Simulation summary

DFT-r2SCAN predicts that Sc2InAlN4 (space group Pm) (remark: doubtful) has a harmonic mean of the directional hole effective masses of 1.071 m_e.
r²SCAN+rVV10 predicts that NaScTiPbO6 (space group No. 146) (remark: doubtful) has a harmonic mean of the directional hole effective masses of 1.755 m_e.
MGGAC predicts that CsRbCa2AsSb (space group No. 99) (remark: doubtful) has a harmonic mean of the directional hole effective masses of 3.470 m_e.
SCAN predicts that CuCdGaS3 (space group No. 8) (remark: doubtful) has a harmonic mean of the directional hole effective masses of 0.362 m_e.
DFT-PBEsol gives Li2NaTa3O9 (space group No. 164) a harmonic mean of the directional hole effective masses of 1.700 m_e.
DFT-PBEsol gives Mg3Pb2HgS6 (space group No. 156) a harmonic mean of the directional hole effective masses of 0.930 m_e.
DFT-r2SCAN gives In2GaPAs2 (space group No. 119) a harmonic mean of the directional hole effective masses of 0.093 m_e.
TASK gives In3Ga3As4P2 (space group P3m1) a harmonic mean of the directional hole effective masses of 0.199 m_e.
DFT-PBEsol predicts that rocksalt barium telluride (space group No. 225) (under an applied pressure of 2 GPa) has a harmonic mean of the directional hole effective masses of 0.330 m_e.
DFT-PBEsol predicts that ZnHgC4N4Se3S (space group No. 1) (remark: doubtful) has a harmonic mean of the directional hole effective masses of 3.033 m_e.
N12 predicts that BaSr2As2 (space group No. 164) (remark: doubtful) has a harmonic mean of the directional hole effective masses of 1.239 m_e.
AM05 predicts that Zn2GaPN4 (space group No. 82) has a harmonic mean of the directional hole effective masses of 0.979 m_e.
DFT (LDA) gives NaInS2 (space group No. 156) (remark: doubtful) a harmonic mean of the directional hole effective masses of 0.689 m_e.
WC predicts that InAl3Sb2As2 (space group R3m) (remark: doubtful: the gap is so narrow that the bands may be inverted) has a harmonic mean of the directional hole effective masses of 0.095 m_e.
r²SCAN+D3(BJ) gives Bi2Se2IBr (space group No. 6) a harmonic mean of the directional hole effective masses of 2.551 m_e.
DFT-r2SCAN gives KLuO2 (space group No. 194) a harmonic mean of the directional hole effective masses of 1.292 m_e.
DFT-PBEsol gives CaSnTe2 (space group No. 123) (remark: doubtful: the gap is so narrow that the bands may be inverted) a harmonic mean of the directional hole effective masses of 0.039 m_e.
rev-vdW-DF2 predicts that BaAg2SiSe2Te2 (space group No. 5) has a harmonic mean of the directional hole effective masses of 0.378 m_e.
DFT (LDA) predicts that cesium nitrite (space group No. 8) (remark: doubtful) has a harmonic mean of the directional hole effective masses of 2.906 m_e.
DFT-PBEsol gives SrMgO2 (space group No. 152) a harmonic mean of the directional hole effective masses of 3.228 m_e, a Hill-averaged shear modulus GH of 38.94 GPa, a Young's modulus E in the Hill approximation of 102.4 GPa, an elastic modulus C11 of 154.0 GPa and an elastic modulus C12 of 78.89 GPa.
DFT-PBEsol gives Sr3ZnN2O (space group P4/mmm) a harmonic mean of the directional hole effective masses of 0.633 m_e, a Hill-averaged shear modulus GH of 43.79 GPa, a Young's modulus E in the Hill approximation of 110.8 GPa, an elastic modulus C11 of 136.5 GPa and an elastic modulus C12 of 40.66 GPa.
DFT-PBEsol predicts that CsAgCdTe2 (space group No. 119) has a harmonic mean of the directional hole effective masses of 0.360 m_e, a Hill-averaged shear modulus GH of 7.67 GPa, a Young's modulus E in the Hill approximation of 20.75 GPa, an elastic modulus C11 of 52.97 GPa and an elastic modulus C12 of 9.53 GPa.
DFT-r2SCAN gives Cs2K3NaH4F2 (space group No. 5) a harmonic mean of the directional hole effective masses of 2.216 m_e and a maximum phonon frequency at Γ (simulation cell) of 893.9 1/cm.
DFT-PBEsol predicts that MgGaScSe2Te2 (space group C2) has a harmonic mean of the directional hole effective masses of 0.841 m_e, a Hill-averaged shear modulus GH of 10.00 GPa, a Young's modulus E in the Hill approximation of 26.54 GPa, a ν (Hill average) of 0.327 and a speed of sound (longitudinal, polycrystalline) of 2.973 km/s.